Computed values

compound & symmetry & functional & change in cohesive energy on going from DFT to auxiliary-field QMC [eV/atom] \\
\hline
ordered Sn$_{0.5}$Ge$_{0.5}$S$_{2}$ & #82 & AFQMC on cohesion (against r²SCAN) & 0.10 \\
antifluorite Mg$_{2}$Ge & #225 & AFQMC on cohesion (against r²SCAN) & -0.05 \\
BaCdPF & P4/nmm & AFQMC on cohesion (against r²SCAN+rVV10) & -0.23 \\
MgIn2GeN4 & I-4 & AFQMC on cohesion (against r²SCAN) & 0.09 \\
B2 Na2 O6 Sn1 & #148 & AFQMC on cohesion (against r²SCAN) & -0.02 \\
Be1 Mg2 N2 & #139 & AFQMC on cohesion (against r²SCAN) & -0.09 \\
Li3 N1 & #191 & AFQMC on cohesion (against r²SCAN) & 0.05 \\
Ca1 Cl4 Rb2 & #139 & AFQMC on cohesion (against r²SCAN+rVV10) & -0.09 \\
Cu1 Ga1 S1 Se1 & #24 & AFQMC on cohesion (against r²SCAN+rVV10) & -0.13 \\
Ag1 Cd2 F5 & #156 & AFQMC on cohesion (against r²SCAN) & -0.10 \\
Cs2LiTlF6 & Fm-3m & AFQMC on cohesion (against r²SCAN) & 0.02 \\
alpha-cristobalite GeO2 & P41212 & AFQMC on cohesion (against r²SCAN) & 0.04 \\
Ba2Mg(BO3)2 & R-3m & AFQMC on cohesion (against r²SCAN) & -0.07 \\
defect chalcopyrite HgGa2Se4 & I-4 & AFQMC on cohesion (against r²SCAN+rVV10) & -0.09 \\
Cl6 Cs2 Li1 Sb1 & #225 & AFQMC on cohesion (against r²SCAN) & 0.10 \\
cubic InP & #216 & AFQMC on cohesion (against r²SCAN) & 0.11 \\
F6 Mg2 Pb1 & #123 & AFQMC on cohesion (against r²SCAN) & -0.02 \\
AgMgGaSe3 & Cm & AFQMC on cohesion (against r²SCAN+rVV10) & -0.09 \\
ZnIn2SnN4 & I-42m & AFQMC on cohesion (against r²SCAN) & 0.10 \\
α-LiSiON & - & AFQMC on cohesion (against r²SCAN) & 0.06 \\
ordered AlSb$_{0.5}$As$_{0.5}$ & #122 & AFQMC on cohesion (against r²SCAN+rVV10) & -0.07 \\
Li4ZnN2 & R-3m & AFQMC on cohesion (against r²SCAN) & 0.03 \\
Ag2 Cl3 K1 & #164 & AFQMC on cohesion (against r²SCAN+rVV10) & -0.10 \\
B1 Br1 Mg2 N2 & #15 & AFQMC on cohesion (against r²SCAN) & -0.02 \\
layered antiperovskite Li7O2Br3 & I4/mmm & AFQMC on cohesion (against r²SCAN) & 0.11 \\
Li2 O4 Pb1 Si1 & #121 & AFQMC on cohesion (against r²SCAN) & 0.08 \\
Ge3 P4 & #215 & AFQMC on cohesion (against r²SCAN) & 0.11 \\
Mg1 P2 Sn1 & #122 & AFQMC on cohesion (against r²SCAN) & 0.08 \\
Pb1 S2 & #164 & AFQMC on cohesion (against r²SCAN+rVV10) & 0.01 \\
spinel CdAl$_{2}$O$_{4}$ & - & AFQMC on cohesion (against r²SCAN) & 0.02 \\
3C-SiC & - & AFQMC on cohesion (against r²SCAN) & 0.03 \\
Cd1 Mg2 O3 & #164 & AFQMC on cohesion (against r²SCAN) & -0.07 \\